Relaxed structures from a DFT study of interstitial Cu at the Zn core of the 30° Shockley partial in ZnSe (F-43m)

They can include metastable forms and reference structures, such as a clean host or a free molecule. Learned potentials proposed many of the starting structures, and made any amorphous part.

The defect in the dipole's cell (CuSe288Zn288, charge -3), relaxed in r2SCAN:
577
Lattice="21.4935 -19.6491 0.9503 20.2659 19.6491 -1.1305 0 0 16.0278" pbc="T T T"
Zn 27.238 10.264 -0.529
Se 27.232 12.697 -0.479
Se 15.69 6.107 -0.387
Se 22.663 6.13 -0.37
Zn 18.004 6.922 -0.356
Zn 24.97 6.958 -0.44
Se 17.99 9.379 -0.375
Se 24.938 9.407 -0.435
Zn 13.333 10.189 -0.437
Zn 20.304 10.206 -0.376
Se 13.361 12.651 -0.418
Zn 22.632 13.496 -0.377
Se 20.318 12.659 -0.341
Zn 15.683 13.469 -0.343
Se 22.672 15.945 -0.3
Zn 18.07 16.761 -0.24
Zn 13.688 0.388 -0.043
Se 16.155 -3.702 0.142
Zn 25.426 -2.861 0.08
Se 30.227 -3.585 0.178
Se 13.915 -6.979 0.337
Zn 30.199 -6.057 0.296
Zn 11.543 -2.87 0.29
Zn 9.291 -6.153 0.548
Zn 30.809 0.648 0.533
Se 9.271 -3.733 0.62
Zn 32.607 -2.859 0.624
Se 37.241 -3.726 0.702
Zn 4.724 -2.848 0.759
Se 39.712 -0.429 0.839
Se 4.817 -0.398 0.865
Zn 37.409 0.393 0.909
Zn 9.389 0.281 1.049
Zn 2.552 0.432 0.97
Se 32.945 -0.478 1.077
Se 37.584 2.852 1.088
Zn 5.122 3.684 1.199
Zn 33.03 3.74 1.224
Se 33.063 6.187 1.288
Se 9.815 2.765 1.362
Zn 7.52 6.913 1.392
Zn 28.411 7.044 1.425
Se 30.749 2.992 1.456
Zn 26.2 3.692 1.522
Se 12.163 6.048 1.526
Se 28.397 9.474 1.466
Zn 26.084 13.512 1.54
Zn 12.17 3.542 1.58
Se 26.133 6.143 1.561
Zn 14.48 6.885 1.604
Zn 21.495 6.939 1.634
Se 14.495 9.355 1.573
Se 21.467 9.391 1.624
Zn 16.813 10.183 1.625
Zn 23.779 10.219 1.577
Se 23.775 12.666 1.616
Se 16.951 2.846 1.708
Se 23.906 2.863 1.702
Zn 19.253 3.662 1.721
Se 19.186 6.118 1.652
Se 16.843 12.642 1.658
Zn 19.16 13.476 1.668
Zn 21.538 16.777 1.717
Se 28.773 -0.363 1.774
Zn 23.989 0.41 1.792
Se 19.219 15.93 1.751
Se 21.717 -0.429 1.878
Zn 17.136 0.394 1.895
Se 14.869 -0.432 1.962
Se 24.257 -16.762 2.122
Se 19.615 -3.693 2.084
Se 26.645 -3.66 2.106
Zn 14.968 -2.877 2.134
Zn 21.921 -2.878 2.057
Zn 28.969 -2.782 2.115
Zn 19.625 -15.958 2.157
Se 19.701 -13.5 2.224
Se 26.663 -13.497 2.225
Zn 22.019 -12.676 2.197
Se 22.044 -10.217 2.212
Zn 24.366 -9.399 2.22
Se 17.378 -6.96 2.23
Se 24.36 -6.941 2.177
Zn 19.683 -6.142 2.173
Zn 26.687 -6.12 2.214
Zn 15.104 -12.671 2.311
Se 29.022 -10.252 2.306
Se 15.1 -10.226 2.34
Zn 17.405 -9.407 2.256
Se 31.357 -6.943 2.324
Zn 12.746 -6.147 2.341
Se 12.699 -3.724 2.288
Zn 31.34 -9.417 2.387
Zn 10.46 -9.401 2.49
Se 10.443 -6.97 2.537
Zn 33.697 -6.175 2.541
Se 33.755 -3.728 2.642
Zn 8.133 -2.825 2.635
Se 5.829 -3.706 2.745
Zn 36.085 -2.897 2.716
Zn 40.87 0.415 2.846
Se 36.307 -0.447 2.931
Zn 6.02 0.374 2.875
Se 8.228 -0.463 2.981
Se 1.397 -0.413 2.963
Zn 34.015 0.395 3.078
Zn 36.465 3.687 3.109
Se 6.265 2.848 3.202
Se 34.169 2.859 3.203
Zn 31.912 6.998 3.305
Zn 8.663 3.515 3.38
Zn 29.63 3.897 3.392
Se 8.672 6.041 3.4
Se 29.563 6.299 3.436
Zn 10.988 6.889 3.507
Se 11.004 9.374 3.456
Zn 27.238 10.26 3.487
Se 27.232 12.692 3.53
Zn 27.308 0.305 3.562
Se 13.428 2.798 3.622
Se 27.324 2.879 3.611
Se 15.686 6.1 3.616
Se 22.663 6.128 3.639
Zn 17.999 6.92 3.648
Zn 24.969 6.951 3.573
Se 17.988 9.378 3.63
Se 24.938 9.401 3.572
Zn 13.331 10.177 3.571
Zn 20.302 10.206 3.63
Se 13.365 12.638 3.595
Zn 22.631 13.497 3.629
Se 20.438 2.852 3.735
Zn 15.724 3.636 3.686
Zn 22.738 3.677 3.704
Se 20.316 12.659 3.666
Zn 15.687 13.462 3.665
Se 22.67 15.946 3.708
Se 25.076 -0.454 3.83
Zn 18.075 16.757 3.767
Se 11.437 -0.517 3.859
Se 18.304 -0.424 3.917
Zn 20.588 0.401 3.886
Zn 13.644 0.324 3.968
Zn 23.1 -15.947 4.127
Se 16.146 -3.695 4.147
Se 23.102 -3.697 4.078
Zn 18.437 -2.873 4.078
Zn 25.426 -2.896 4.086
Se 20.773 -16.777 4.153
Se 23.175 -13.486 4.197
Zn 18.55 -12.682 4.236
Zn 25.506 -12.673 4.221
Se 25.534 -10.208 4.23
Zn 20.877 -9.41 4.216
Se 20.855 -6.957 4.18
Se 27.875 -6.925 4.236
Zn 16.207 -6.138 4.235
Zn 23.171 -6.148 4.173
Se 30.237 -3.599 4.174
Se 16.243 -13.507 4.306
Se 18.564 -10.229 4.255
Zn 27.866 -9.395 4.29
Se 13.911 -6.972 4.34
Zn 30.205 -6.073 4.303
Zn 11.56 -2.851 4.33
Zn 13.937 -9.409 4.351
Se 11.625 -10.211 4.48
Zn 9.286 -6.139 4.56
Se 9.269 -3.726 4.619
Zn 32.595 -2.815 4.629
Se 37.248 -3.734 4.709
Cu 29.159 1.552 4.687
Zn 4.723 -2.849 4.769
Se 4.813 -0.399 4.886
Se 39.74 -0.435 4.85
Zn 37.454 0.399 4.928
Se 32.724 -0.39 4.997
Zn 2.546 0.43 4.98
Se 37.59 2.857 5.108
Zn 5.109 3.689 5.191
Zn 33.122 3.719 5.223
Se 33.052 6.168 5.298
Se 9.896 2.769 5.435
Se 30.738 3.112 5.445
Zn 7.514 6.928 5.369
Se 12.183 6.09 5.532
Zn 28.408 7.03 5.475
Se 28.397 9.464 5.482
Zn 26.09 13.519 5.546
Zn 12.203 3.61 5.578
Se 26.128 6.14 5.574
Zn 14.502 6.901 5.61
Zn 21.492 6.941 5.642
Se 14.503 9.366 5.583
Se 21.467 9.393 5.629
Zn 16.82 10.189 5.633
Zn 23.779 10.224 5.582
Se 23.779 12.671 5.622
Se 28.437 -0.48 5.69
Se 16.944 2.846 5.71
Se 23.896 2.857 5.717
Zn 19.247 3.663 5.725
Zn 26.19 3.688 5.654
Se 19.182 6.119 5.657
Se 16.846 12.645 5.669
Zn 19.162 13.477 5.677
Zn 21.536 16.777 5.726
Zn 10.27 0.28 5.766
Se 19.217 15.93 5.762
Se 21.751 -0.425 5.902
Zn 17.132 0.396 5.907
Zn 24.04 0.41 5.882
Se 14.868 -0.436 5.978
Se 24.249 -16.762 6.128
Se 19.617 -3.692 6.089
Se 26.64 -3.674 6.123
Zn 21.923 -2.875 6.069
Zn 29.001 -2.902 6.134
Zn 19.631 -15.956 6.17
Se 19.703 -13.499 6.232
Se 26.659 -13.493 6.225
Zn 22.021 -12.676 6.206
Se 22.044 -10.218 6.22
Zn 24.367 -9.404 6.23
Se 17.378 -6.961 6.235
Se 24.356 -6.946 6.187
Zn 19.683 -6.142 6.181
Zn 26.681 -6.133 6.229
Zn 14.976 -2.877 6.153
Zn 15.096 -12.675 6.321
Se 15.096 -10.23 6.346
Se 29.021 -10.242 6.304
Zn 17.403 -9.409 6.263
Se 31.359 -6.939 6.335
Se 12.71 -3.74 6.306
Zn 30.778 0.535 6.329
Zn 31.344 -9.416 6.394
Zn 12.748 -6.163 6.356
Zn 10.458 -9.408 6.499
Se 10.442 -6.977 6.541
Zn 33.697 -6.161 6.537
Se 33.756 -3.707 6.628
Zn 8.163 -2.858 6.654
Zn 36.094 -2.894 6.718
Se 5.843 -3.695 6.752
Se 8.214 -0.436 6.908
Se 36.285 -0.443 6.904
Zn 5.983 0.449 6.881
Zn 40.872 0.415 6.866
Se 1.394 -0.414 6.976
Zn 33.963 0.332 7.023
Zn 36.427 3.672 7.123
Se 34.134 2.826 7.236
Se 6.276 2.891 7.198
Zn 31.902 6.99 7.324
Zn 8.672 3.631 7.366
Se 8.666 6.11 7.394
Zn 29.613 3.823 7.529
Se 29.57 6.254 7.462
Zn 11.001 6.9 7.52
Se 11.009 9.383 7.465
Zn 27.237 10.264 7.496
Se 27.232 12.697 7.538
Se 13.44 2.829 7.628
Se 27.359 2.856 7.631
Se 15.69 6.106 7.627
Se 22.659 6.13 7.644
Zn 24.965 6.961 7.581
Se 17.991 9.379 7.639
Se 24.936 9.409 7.578
Zn 13.333 10.189 7.578
Zn 20.305 10.205 7.638
Se 13.361 12.651 7.598
Zn 22.632 13.496 7.637
Se 20.427 2.852 7.74
Zn 15.747 3.646 7.701
Zn 22.725 3.678 7.713
Zn 18.004 6.922 7.658
Se 20.318 12.658 7.673
Zn 15.684 13.469 7.673
Se 22.672 15.945 7.713
Zn 27.514 0.379 7.814
Zn 18.069 16.761 7.775
Se 11.447 -0.468 7.937
Se 18.303 -0.427 7.921
Se 25.199 -0.418 7.887
Zn 20.583 0.401 7.889
Zn 13.688 0.388 7.972
Zn 23.103 -15.946 8.139
Se 23.111 -3.685 8.084
Zn 18.442 -2.875 8.085
Zn 25.43 -2.862 8.105
Se 20.777 -16.776 8.165
Se 23.178 -13.486 8.206
Zn 18.543 -12.687 8.242
Zn 25.512 -12.676 8.232
Se 25.537 -10.211 8.239
Zn 20.875 -9.408 8.223
Se 20.858 -6.954 8.188
Se 27.878 -6.931 8.246
Zn 16.208 -6.145 8.242
Zn 23.174 -6.138 8.182
Se 16.154 -3.703 8.156
Se 30.239 -3.588 8.211
Se 16.235 -13.516 8.312
Se 18.562 -10.231 8.262
Zn 27.871 -9.405 8.302
Zn 30.204 -6.067 8.317
Zn 11.543 -2.87 8.305
Zn 13.936 -9.418 8.361
Se 13.914 -6.981 8.351
Se 11.623 -10.218 8.486
Zn 9.29 -6.154 8.564
Se 9.27 -3.734 8.635
Zn 32.621 -2.849 8.647
Zn 30.769 0.633 8.65
Se 37.24 -3.726 8.721
Zn 4.724 -2.849 8.773
Se 4.817 -0.399 8.879
Se 39.712 -0.429 8.855
Zn 37.41 0.395 8.932
Zn 2.552 0.432 8.985
Se 32.943 -0.465 9.099
Zn 9.39 0.281 9.064
Se 37.579 2.854 9.112
Zn 5.122 3.684 9.213
Zn 33.034 3.732 9.26
Se 33.061 6.179 9.307
Se 9.815 2.765 9.376
Zn 7.52 6.913 9.406
Se 30.749 2.981 9.478
Se 12.164 6.048 9.54
Zn 28.41 7.035 9.475
Se 28.397 9.467 9.487
Zn 12.17 3.542 9.594
Zn 26.184 3.693 9.619
Se 26.125 6.148 9.575
Zn 14.48 6.884 9.618
Se 14.496 9.355 9.587
Se 21.467 9.39 9.638
Zn 16.814 10.183 9.64
Zn 23.778 10.22 9.593
Se 23.774 12.666 9.63
Zn 26.083 13.513 9.556
Se 16.95 2.845 9.723
Se 23.888 2.859 9.715
Zn 19.252 3.662 9.738
Se 19.185 6.117 9.666
Zn 21.495 6.938 9.652
Se 16.844 12.641 9.672
Zn 19.16 13.476 9.683
Zn 21.538 16.776 9.731
Se 28.759 -0.365 9.803
Se 19.219 15.93 9.765
Se 21.737 -0.427 9.904
Zn 17.136 0.393 9.911
Zn 24.02 0.406 9.863
Se 14.868 -0.433 9.976
Se 24.257 -16.762 10.136
Se 19.618 -3.692 10.097
Se 26.646 -3.659 10.124
Zn 14.968 -2.878 10.149
Zn 21.924 -2.874 10.075
Zn 28.97 -2.782 10.15
Zn 19.621 -15.958 10.174
Se 19.7 -13.5 10.238
Se 26.663 -13.497 10.238
Zn 22.018 -12.675 10.211
Se 22.044 -10.216 10.226
Zn 24.366 -9.398 10.235
Se 17.379 -6.96 10.244
Se 24.36 -6.939 10.192
Zn 19.683 -6.141 10.188
Zn 26.686 -6.117 10.232
Zn 15.102 -12.674 10.329
Se 29.022 -10.253 10.32
Zn 17.404 -9.407 10.271
Se 31.357 -6.944 10.343
Se 12.699 -3.726 10.302
Se 15.099 -10.229 10.355
Zn 31.341 -9.418 10.402
Zn 12.746 -6.149 10.356
Zn 10.459 -9.406 10.506
Se 10.443 -6.974 10.551
Zn 33.696 -6.171 10.556
Zn 8.133 -2.825 10.649
Se 33.751 -3.724 10.663
Zn 36.08 -2.893 10.734
Se 5.828 -3.705 10.76
Se 36.297 -0.443 10.946
Zn 6.02 0.374 10.888
Zn 40.869 0.414 10.862
Se 8.228 -0.463 10.995
Se 1.396 -0.414 10.977
Zn 34.005 0.409 11.117
Zn 36.443 3.686 11.133
Se 6.266 2.847 11.215
Se 34.15 2.873 11.251
Zn 31.897 6.985 11.327
Zn 8.664 3.515 11.393
Se 8.672 6.04 11.414
Zn 29.589 3.789 11.456
Se 29.571 6.232 11.451
Zn 10.988 6.889 11.521
Se 11.004 9.373 11.471
Zn 27.238 10.26 11.505
Se 27.232 12.692 11.544
Se 13.428 2.798 11.636
Se 27.324 2.884 11.618
Se 15.686 6.1 11.63
Zn 24.971 6.953 11.59
Se 17.988 9.377 11.644
Se 24.937 9.404 11.588
Zn 13.33 10.178 11.585
Zn 20.303 10.206 11.644
Se 13.365 12.638 11.608
Zn 22.631 13.496 11.644
Zn 27.482 0.431 11.712
Zn 15.724 3.636 11.701
Zn 22.739 3.674 11.722
Se 22.663 6.127 11.654
Zn 18 6.919 11.662
Se 20.316 12.659 11.68
Zn 15.685 13.464 11.679
Se 22.67 15.946 11.722
Se 20.436 2.852 11.751
Zn 18.073 16.757 11.781
Se 11.436 -0.517 11.872
Se 18.306 -0.424 11.931
Se 25.19 -0.418 11.856
Zn 20.592 0.401 11.902
Zn 13.643 0.324 11.981
Zn 23.099 -15.948 12.141
Se 23.112 -3.684 12.09
Zn 18.438 -2.873 12.091
Zn 25.434 -2.859 12.103
Se 20.773 -16.777 12.167
Se 23.174 -13.487 12.211
Zn 25.505 -12.674 12.235
Se 25.533 -10.21 12.244
Zn 20.877 -9.406 12.23
Se 20.859 -6.953 12.194
Se 27.873 -6.929 12.25
Zn 16.206 -6.14 12.249
Zn 23.175 -6.136 12.187
Se 16.147 -3.696 12.16
Se 30.222 -3.6 12.202
Se 16.243 -13.506 12.321
Zn 18.549 -12.681 12.251
Se 18.565 -10.227 12.269
Zn 27.865 -9.397 12.303
Zn 30.2 -6.066 12.32
Zn 11.56 -2.851 12.343
Zn 13.932 -9.413 12.367
Se 13.91 -6.975 12.353
Se 11.622 -10.22 12.492
Zn 9.286 -6.14 12.574
Se 9.269 -3.727 12.632
Zn 32.575 -2.802 12.646
Se 37.246 -3.732 12.725
Zn 4.723 -2.848 12.783
Se 4.813 -0.399 12.9
Se 39.737 -0.434 12.864
Zn 37.449 0.399 12.943
Se 32.703 -0.384 13.016
Zn 2.546 0.43 12.994
Se 37.588 2.857 13.122
Zn 5.11 3.688 13.204
Zn 33.009 3.728 13.27
Se 33.055 6.18 13.315
Se 9.896 2.769 13.449
Se 30.711 3.007 13.421
Zn 7.513 6.928 13.382
Se 12.183 6.09 13.546
Zn 28.422 7.014 13.468
Se 28.4 9.453 13.491
Zn 12.203 3.61 13.592
Zn 26.207 3.682 13.641
Se 26.133 6.14 13.587
Zn 14.501 6.901 13.624
Se 14.503 9.366 13.597
Se 21.467 9.393 13.644
Zn 16.82 10.189 13.647
Zn 23.779 10.224 13.597
Se 23.779 12.672 13.636
Zn 26.089 13.52 13.559
Se 28.553 -0.45 13.712
Se 16.945 2.847 13.725
Se 23.905 2.856 13.73
Zn 19.248 3.664 13.739
Se 19.183 6.12 13.672
Zn 21.493 6.94 13.655
Se 16.846 12.646 13.681
Zn 19.162 13.477 13.691
Zn 21.536 16.777 13.74
Zn 10.27 0.28 13.779
Se 19.218 15.93 13.775
Se 21.766 -0.421 13.911
Zn 17.129 0.397 13.917
Zn 24.067 0.403 13.865
Se 14.866 -0.436 13.991
Se 24.25 -16.762 14.141
Se 19.62 -3.689 14.102
Se 26.62 -3.688 14.133
Zn 21.926 -2.87 14.078
Zn 28.948 -2.83 14.136
Zn 19.627 -15.956 14.183
Se 19.702 -13.5 14.246
Se 26.659 -13.493 14.239
Zn 22.02 -12.677 14.22
Se 22.041 -10.22 14.234
Zn 24.363 -9.406 14.243
Se 17.38 -6.959 14.248
Se 24.349 -6.951 14.2
Zn 19.685 -6.139 14.194
Zn 26.674 -6.138 14.24
Zn 14.976 -2.877 14.166
Zn 30.7 0.647 14.232
Zn 15.095 -12.674 14.335
Se 29.021 -10.243 14.317
Zn 17.403 -9.407 14.277
Se 31.357 -6.94 14.349
Se 12.71 -3.74 14.32
Se 15.098 -10.227 14.36
Zn 31.343 -9.415 14.408
Zn 12.748 -6.164 14.37
Zn 10.457 -9.409 14.51
Zn 33.694 -6.159 14.549
Se 10.442 -6.978 14.553
Se 33.752 -3.708 14.637
Zn 8.164 -2.858 14.667
Zn 36.087 -2.889 14.731
Se 5.843 -3.693 14.766
Se 8.214 -0.436 14.921
Se 36.275 -0.439 14.916
Zn 5.984 0.449 14.895
Zn 40.871 0.415 14.878
Se 1.394 -0.414 14.989
Zn 33.944 0.34 15.026
Zn 36.418 3.673 15.131
Se 34.129 2.832 15.242
Se 6.276 2.891 15.212
Zn 31.9 6.998 15.329
Zn 8.672 3.631 15.38
Se 8.666 6.11 15.408
Zn 29.66 3.8 15.47
Se 29.577 6.241 15.463
Zn 11 6.901 15.534
Se 11.008 9.383 15.479
Se 13.44 2.829 15.643
Se 27.387 2.846 15.617
Zn 15.746 3.646 15.714
Zn 22.734 3.678 15.719
Zn 27.547 0.362 15.771
Se 20.433 2.854 15.754
Se 18.301 -0.426 15.929
Se 25.216 -0.417 15.888
Zn 20.578 0.403 15.885
Se 11.447 -0.468 15.951
Se 23.108 -3.685 16.098
Zn 18.443 -2.874 16.097
Se 20.779 -16.777 16.176
Zn 23.104 -15.946 16.152
Se 23.178 -13.486 16.22
Zn 25.512 -12.677 16.245
Zn 20.875 -9.408 16.237
Se 20.857 -6.954 16.201
Zn 23.173 -6.138 16.194
Se 16.237 -13.515 16.325
Zn 18.543 -12.687 16.256
Se 18.562 -10.23 16.275
Se 25.536 -10.212 16.252
Zn 27.871 -9.405 16.315
Se 27.877 -6.933 16.257
Zn 16.209 -6.144 16.255
Zn 13.936 -9.415 16.374
Se 11.623 -10.211 16.501
